First-principles data

Ru on Hf's site in monoclinic HfO2 in P21/c (net spin 2 μB at charge +2 and 3 μB at charge +1) was studied in r2SCAN (remark: a lower electronic state was found; from an extrapolated curve; such values missed their lab check), where its energy released on relaxing charge state +2 from the equilibrium geometry of charge state +1 to its own equals 1.08 eV and its Huang–Rhys factor S for relaxation in charge state +2 from the geometry of charge state +1 equals 31.
A substitutional vanadium impurity in diamond cubic elemental silicon in Fd-3m (μ_tot(q = 0) = 1 μB, μ_tot(q = -1) = 2 μB) was studied in HSE06 (remark: the spin is unsure; such values missed their lab check), where its energy released on relaxing charge state 0 from the equilibrium geometry of charge state -1 to its own equals 0.04 eV, its Huang–Rhys factor S for relaxation in charge state 0 from the geometry of charge state -1 equals 1.4, its effective phonon energy ħΩ in charge state 0, along the 0/-1 configuration coordinate equals 26 meV, its energy released on relaxing charge state -1 from the equilibrium geometry of charge state 0 to its own equals 0.04 eV, its Huang–Rhys factor S for relaxation in charge state -1 from the geometry of charge state 0 equals 1.4 and its effective phonon energy ħΩ in charge state -1, along the 0/-1 configuration coordinate equals 27 meV.
A pair made of a nitrogen vacancy defect and a gallium vacancy defect in wurtzite gallium(III) nitride (μ_tot(q = -1) = 1 μB, μ_tot(q = -2) = 0 μB) was studied in HISS (remark: such values missed their lab check), where its energy released on relaxing charge state -1 from the equilibrium geometry of charge state -2 to its own equals 0.70 eV, its Huang–Rhys factor S for relaxation in charge state -1 from the geometry of charge state -2 equals 16, its effective phonon energy ħΩ in charge state -1, along the -1/-2 configuration coordinate equals 39 meV, its energy released on relaxing charge state -2 from the equilibrium geometry of charge state -1 to its own equals 0.74 eV, its Huang–Rhys factor S for relaxation in charge state -2 from the geometry of charge state -1 equals 16 and its effective phonon energy ħΩ in charge state -2, along the -1/-2 configuration coordinate equals 42 meV.
Within HISS, iridium incorporated on the gallium sublattice in indium gallium zinc oxide in P2/m (ordered cations, spin moment of 1 μB in the +3 charge state and 0 μB in the +2 charge state) (remark: such values missed their lab check) is found to have an energy released on relaxing charge state +3 from the equilibrium geometry of charge state +2 to its own of 0.89 eV, a Huang–Rhys factor S for relaxation in charge state +3 from the geometry of charge state +2 of 22, an effective phonon energy ħΩ in charge state +3, along the +3/+2 configuration coordinate of 34 meV, an energy released on relaxing charge state +2 from the equilibrium geometry of charge state +3 to its own of 0.98 eV, a Huang–Rhys factor S for relaxation in charge state +2 from the geometry of charge state +3 of 24 and an effective phonon energy ħΩ in charge state +2, along the +3/+2 configuration coordinate of 35 meV.
Within r2SCAN, Nb on Si's site in alpha-quartz SiO2 in P3221 (net spin 1 μB at charge 0 and 2 μB at charge -1) (remark: such values missed their lab check) is found to have an energy released on relaxing charge state 0 from the equilibrium geometry of charge state -1 to its own of 1.30 eV, a Huang–Rhys factor S for relaxation in charge state 0 from the geometry of charge state -1 of 34, an effective phonon energy ħΩ in charge state 0, along the 0/-1 configuration coordinate of 31 meV, an effective phonon energy ħΩ in charge state -1, along the 0/-1 configuration coordinate of 32 meV and a PL band width W(0 K) for hole capture by the -1 state of 0.62 eV.
A substitutional silver impurity in diamond-cubic germanium (μ_tot(q = -1) = 2 μB, μ_tot(q = -2) = 1 μB) was studied in HSE06 (remark: the spin is unsure; such values missed their lab check), where its energy released on relaxing charge state -1 from the equilibrium geometry of charge state -2 to its own equals 0.07 eV, its Huang–Rhys factor S for relaxation in charge state -1 from the geometry of charge state -2 equals 6.1, its effective phonon energy ħΩ in charge state -1, along the -1/-2 configuration coordinate equals 11 meV, its energy released on relaxing charge state -2 from the equilibrium geometry of charge state -1 to its own equals 0.08 eV, its Huang–Rhys factor S for relaxation in charge state -2 from the geometry of charge state -1 equals 7.2 and its effective phonon energy ħΩ in charge state -2, along the -1/-2 configuration coordinate equals 11 meV.
Within DD-r²SCAN, a pair made of an interstitial hydrogen atom and an interstitial hydrogen atom in 4H-carborundum (μ_tot(q = -1) = 1 μB, μ_tot(q = -2) = 0 μB) (remark: one charge is never the lowest (negative U); the pair isn't bound at some charges; such values missed their lab check) is found to have an energy released on relaxing charge state -1 from the equilibrium geometry of charge state -2 to its own of 0.61 eV, a Huang–Rhys factor S for relaxation in charge state -1 from the geometry of charge state -2 of 9.0, an effective phonon energy ħΩ in charge state -1, along the -1/-2 configuration coordinate of 63 meV, an energy released on relaxing charge state -2 from the equilibrium geometry of charge state -1 to its own of 0.79 eV, a Huang–Rhys factor S for relaxation in charge state -2 from the geometry of charge state -1 of 10 and an effective phonon energy ħΩ in charge state -2, along the -1/-2 configuration coordinate of 73 meV.
Bromine incorporated on the oxygen sublattice in α-aluminium oxide (μ_tot(q = +3) = 2 μB, μ_tot(q = +2) = 1 μB) was studied in HSE06 (remark: one charge is never the lowest (negative U); the spin is unsure; such values missed their lab check), where its energy released on relaxing charge state +3 from the equilibrium geometry of charge state +2 to its own equals 1.21 eV, its Huang–Rhys factor S for relaxation in charge state +3 from the geometry of charge state +2 equals 22, its effective phonon energy ħΩ in charge state +3, along the +3/+2 configuration coordinate equals 44 meV, its energy released on relaxing charge state +2 from the equilibrium geometry of charge state +3 to its own equals 1.32 eV, its Huang–Rhys factor S for relaxation in charge state +2 from the geometry of charge state +3 equals 23 and its effective phonon energy ħΩ in charge state +2, along the +3/+2 configuration coordinate equals 49 meV.